Cd on Ga's site next to Zn on Ga's site in wurtzite GaN (space group P63mc) (charge 0, spin 1, about C1 symmetry, nucleus: Ga with 4 N at 1.94 to 1.95 Å, 4.77 Å from the atom with the most spin) was studied in DFT-HSE06, where its nuclear quadrupole coupling constant (NQCC) of gallium-69 equals 11.2 MHz, its quadrupole asymmetry parameter equals 0.08, its net unpaired spin inside the atomic Voronoi polyhedron equals -0.006 electrons, its net s-electron spin within the atom's projector augmented-wave sphere equals -0.004 electrons, its atomic p spin population ρ<sub>p</sub> (PAW sphere) equals -0.008 electrons and its atomic d spin population ρ<sub>d</sub> (PAW sphere) equals 0.007 electrons.
The Zn<sub>Ga</sub>–Mg<sub>Ga</sub> pair in β-gallium oxide (charge -1, spin 1/2, on the Ga site with 4 O at a mean 1.84 Å and the Ga site with 6 O at a mean 2.00 Å, about C1 symmetry, nucleus: Ga with 4 O at 1.83 to 1.86 Å, 3.3 Å from the atom with the most spin) was studied in r2SCAN on HSE06 geometries, where its nuclear quadrupole coupling constant (NQCC) of gallium-69 equals -18.0 MHz and its net unpaired spin inside the atomic Voronoi polyhedron equals -0.002 electrons.
The Li<sub>Zn</sub>–Hf<sub>In</sub> pair in IGZO (InGaZnO<sub>4</sub>) (space group P2/m, #10) (Ga and Zn ordered in rows, charge +1, spin 1/2, on the In site with 6 O at a mean 2.19 Å, about C1 symmetry, nucleus: Ga with 5 O at 1.86 to 2.11 Å, 1.97 Å from the atom with the most spin, the lower in isotropic coupling's size of 2 such) was studied in PBEsol on HSE06 geometries, where its nuclear quadrupole coupling constant (NQCC) of gallium-69 equals 15.2 MHz and its net unpaired spin inside the atomic Voronoi polyhedron equals -0.006 electrons.
The Ga<sub>Zn</sub>–Cu<sub>Zn</sub> pair in wurtzite zinc oxide (charge +1, spin 1/2, about C1 symmetry, nucleus: Ga with 4 O at 1.84 to 1.87 Å, part of the defect, 3.37 Å from the atom with the most spin) was studied in DD-PBE0 on HSE06 geometries, where its nuclear quadrupole coupling constant (NQCC) of gallium-69 equals -7.44 MHz and its net unpaired spin inside the atomic Voronoi polyhedron equals 0.000 electrons.